Computed values

Crystal & Symmetry & Case & Theory & Remark & Result \\
\hline
alpha-quartz SiO2 & #154 & P_Si-As_Si associate, charge -1, spin 1/2, about C1 symmetry, nucleus: O with 1 Si at 1.57 Å and 1 As at 1.93 Å, 1.93 Å from the atom with the most spin & DD-PBE0 on HSE06 geometries & this charge is never the stable one & isotropic hyperfine parameter a for ¹⁷O -19.6 MHz; ¹⁷O anisotropic HFCC A_aniso (A∥ = A_iso + 2A_aniso) -9.25 MHz; eQV_zz/h at the ¹⁷O nucleus -3.38 MHz; spin density integrated over the atom's Voronoi cell 0.063 electrons \\
HfZrO4 & Pc & interstitial O next to interstitial O, polar orthorhombic phase, Hf and Zr in alternate (001) planes, charge -1, spin 1/2, about C1 symmetry, nucleus: O with 1 O at 2.01 Å, 2 Zr at 2.06 to 2.10 Å and 1 Hf at 2.31 Å, part of the defect, 2.01 Å from the atom with the most spin & DD-PBE0 on HSE06 geometries & this charge is never the stable one & isotropic hyperfine parameter a for ¹⁷O -80.9 MHz; ¹⁷O anisotropic HFCC A_aniso (A∥ = A_iso + 2A_aniso) -61.0 MHz; eQV_zz/h at the ¹⁷O nucleus -6.00 MHz; spin density integrated over the atom's Voronoi cell 0.371 electrons \\
monoclinic ZrO2 & P21/c & interstitial F next to interstitial H, charge +1, spin 1/2, about C1 symmetry, nucleus: O with 3 Zr at 2.07 to 2.18 Å and 1 O at 2.25 Å, 2.25 Å from the atom with the most spin & DD-PBE0 on HSE06 geometries & - & isotropic hyperfine parameter a for ¹⁷O -48.3 MHz; ¹⁷O anisotropic HFCC A_aniso (A∥ = A_iso + 2A_aniso) -34.1 MHz; eQV_zz/h at the ¹⁷O nucleus -3.02 MHz; spin density integrated over the atom's Voronoi cell 0.203 electrons \\
hexagonal La2O3 & - & H_i-v_O associate, charge -2, spin 3/2, on the O site with 4 La at a mean 2.39 Å, about C3v symmetry, nucleus: O with 6 La at 2.68 to 2.83 Å, 6.52 Å from the atom with the most spin, mean of 3 alike & HSE06 & the ground state is unsure & isotropic hyperfine parameter a for ¹⁷O -2.02 MHz; ¹⁷O anisotropic HFCC A_aniso (A∥ = A_iso + 2A_aniso) -0.32 MHz; eQV_zz/h at the ¹⁷O nucleus 0.62 MHz; EFG asymmetry parameter η 0.31; spin density integrated over the atom's Voronoi cell 0.010 electrons; integrated s spin density inside the atomic PAW sphere 0.001 electrons \\
bixbyite In2O3 & #206 & Li_In center, charge -1, spin 1/2, on the In site with 6 O at a mean 2.19 Å, about C1 symmetry, nucleus: O with 3 In at 2.17 to 2.28 Å, with the most spin & HSE06 & this charge is never the stable one & isotropic hyperfine parameter a for ¹⁷O -49.1 MHz; ¹⁷O anisotropic HFCC A_aniso (A∥ = A_iso + 2A_aniso) -127 MHz; eQV_zz/h at the ¹⁷O nucleus -13.3 MHz; EFG asymmetry parameter η 0.07; spin density integrated over the atom's Voronoi cell 0.861 electrons; integrated s spin density inside the atomic PAW sphere 0.012 electrons \\
baddeleyite-type HfO2 & - & Ti_i center, charge +1, spin 1/2, about Ci symmetry, nucleus: O with 4 Hf at 2.14 to 2.24 Å, 4.81 Å from the atom with the most spin, mean of 2 alike & PBEsol on HSE06 geometries & - & isotropic hyperfine parameter a for ¹⁷O -1.44 MHz; ¹⁷O anisotropic HFCC A_aniso (A∥ = A_iso + 2A_aniso) -0.33 MHz; eQV_zz/h at the ¹⁷O nucleus -0.74 MHz; spin density integrated over the atom's Voronoi cell 0.002 electrons \\
ZnO & - & v_Zn-Cu_Zn associate, charge -2, spin 1/2, about Cs symmetry, nucleus: O with 1 Cu at 1.92 Å and 3 Zn at 1.94 to 1.98 Å, 1.92 Å from the atom with the most spin & PBEsol on HSE06 geometries & - & isotropic hyperfine parameter a for ¹⁷O -8.78 MHz; ¹⁷O anisotropic HFCC A_aniso (A∥ = A_iso + 2A_aniso) -10.5 MHz; eQV_zz/h at the ¹⁷O nucleus -0.73 MHz; spin density integrated over the atom's Voronoi cell 0.062 electrons \\
α-Al2O3 & - & N_i center, charge +1, spin 1, about C1 symmetry, nucleus: O with 1 N at 1.26 Å and 2 Al at 1.86 to 2.16 Å, 1.26 Å from the atom with the most spin & HSE06 & a lower, rearranged state exists; the ground state is unsure & isotropic hyperfine parameter a for ¹⁷O -25.1 MHz; ¹⁷O anisotropic HFCC A_aniso (A∥ = A_iso + 2A_aniso) 26.6 MHz; eQV_zz/h at the ¹⁷O nucleus -6.48 MHz; EFG asymmetry parameter η 0.25; spin density integrated over the atom's Voronoi cell 0.552 electrons; integrated s spin density inside the atomic PAW sphere 0.009 electrons \\
rutile GeO2 & - & Al_Ge center, charge 0, spin 1/2, about Cs symmetry, nucleus: O with 3 Ge at 1.89 to 1.90 Å, 2.66 Å from the atom with the most spin, mean of 2 alike & HSE06 & - & isotropic hyperfine parameter a for ¹⁷O -2.63 MHz; ¹⁷O anisotropic HFCC A_aniso (A∥ = A_iso + 2A_aniso) -5.11 MHz; eQV_zz/h at the ¹⁷O nucleus 7.63 MHz; EFG asymmetry parameter η 0.19; spin density integrated over the atom's Voronoi cell 0.025 electrons; integrated s spin density inside the atomic PAW sphere 0.001 electrons \\
zircon-type HfSiO4 & - & H_i-N_O associate, charge +1, spin 1/2, about C1 symmetry, nucleus: O with 1 Si at 1.64 Å and 2 Hf at 2.12 to 2.31 Å, 2.77 Å from the atom with the most spin & r²SCAN on HSE06 geometries & this charge is never the stable one; in a test radical the isotropic part was over 25% off the all-electron value & isotropic hyperfine parameter a for ¹⁷O -7.40 MHz; ¹⁷O anisotropic HFCC A_aniso (A∥ = A_iso + 2A_aniso) -5.38 MHz \\
anatase TiO2 & I41/amd & vacancy of Ti, charge -1, spin 1/2, about Cs symmetry, nucleus: O with 1 O at 1.31 Å and 2 Ti at 2.01 to 2.23 Å, 1.31 Å from the atom with the most spin & DD-PBE0 on HSE06 geometries & this charge is never the stable one; the state is in doubt & isotropic hyperfine parameter a for ¹⁷O -32.8 MHz; ¹⁷O anisotropic HFCC A_aniso (A∥ = A_iso + 2A_aniso) -75.3 MHz; eQV_zz/h at the ¹⁷O nucleus -12.7 MHz; spin density integrated over the atom's Voronoi cell 0.423 electrons \\
InGaZnO4 & #10 & v_Zn center, Ga and Zn ordered in rows, charge -1, spin 1/2, about Cs symmetry, nucleus: O with 3 In at 2.20 to 2.21 Å, with the most spin & HSE06 & this charge is never the stable one & isotropic hyperfine parameter a for ¹⁷O -51.7 MHz; ¹⁷O anisotropic HFCC A_aniso (A∥ = A_iso + 2A_aniso) -123 MHz; eQV_zz/h at the ¹⁷O nucleus -13.6 MHz; EFG asymmetry parameter η 0.01; spin density integrated over the atom's Voronoi cell 0.837 electrons; integrated s spin density inside the atomic PAW sphere 0.013 electrons \\
sinoite (Si2N2O) & - & v_Si-F_O associate, charge -2, spin 1/2, about C1 symmetry, nucleus: O with 2 Si at 1.61 to 1.63 Å, 2.78 Å from the atom with the most spin & PBEsol on HSE06 geometries & - & isotropic hyperfine parameter a for ¹⁷O 3.23 MHz; ¹⁷O anisotropic HFCC A_aniso (A∥ = A_iso + 2A_aniso) 0.18 MHz; eQV_zz/h at the ¹⁷O nucleus -5.06 MHz; spin density integrated over the atom's Voronoi cell -0.001 electrons \\
rutile SnO2 & - & v_Sn center, charge -1, spin 1/2, about C1 symmetry, nucleus: O with 1 O at 1.31 Å and 2 Sn at 2.25 to 2.26 Å, 1.31 Å from the atom with the most spin & DD-PBE0 on HSE06 geometries & the state is in doubt & isotropic hyperfine parameter a for ¹⁷O -39.0 MHz; ¹⁷O anisotropic HFCC A_aniso (A∥ = A_iso + 2A_aniso) -61.8 MHz; eQV_zz/h at the ¹⁷O nucleus -13.7 MHz; spin density integrated over the atom's Voronoi cell 0.342 electrons \\
β-Ga2O3 & C2/m & Co on Ga's site, charge -1, spin 3/2, on the Ga site with 6 O at a mean 2.00 Å, about Cs symmetry, nucleus: O with 2 Ga at 1.81 Å and 1 Co at 2.00 Å, 2.0 Å from the atom with the most spin & HSE06 & - & isotropic hyperfine parameter a for ¹⁷O -17.6 MHz; ¹⁷O anisotropic HFCC A_aniso (A∥ = A_iso + 2A_aniso) -1.69 MHz; eQV_zz/h at the ¹⁷O nucleus 5.86 MHz; EFG asymmetry parameter η 0.35; spin density integrated over the atom's Voronoi cell 0.044 electrons; integrated s spin density inside the atomic PAW sphere 0.006 electrons \\
zircon (ZrSiO4) & - & v_Si center, charge -3, spin 1/2, about Cs symmetry, nucleus: O with 1 Si at 1.62 Å and 2 Zr at 2.27 to 2.28 Å, 2.23 Å from the atom with the most spin & r²SCAN on HSE06 geometries & this charge is never the stable one; in a test radical the isotropic part was over 25% off the all-electron value & isotropic hyperfine parameter a for ¹⁷O -79.1 MHz; ¹⁷O anisotropic HFCC A_aniso (A∥ = A_iso + 2A_aniso) -14.3 MHz \\
antiferrodistortive SrTiO3 & - & Mg_Ti center, charge -1, spin 1/2, about C1 symmetry, nucleus: O with 2 Ti at 1.88 to 2.03 Å and 2 Sr at 2.63 to 2.66 Å, 2.77 Å from the atom with the most spin & r²SCAN on HSE06 geometries & this charge is never the stable one; some of the distortion may be the host's own; in a test radical the isotropic part was over 25% off the all-electron value & isotropic hyperfine parameter a for ¹⁷O -2.97 MHz; ¹⁷O anisotropic HFCC A_aniso (A∥ = A_iso + 2A_aniso) -4.22 MHz \\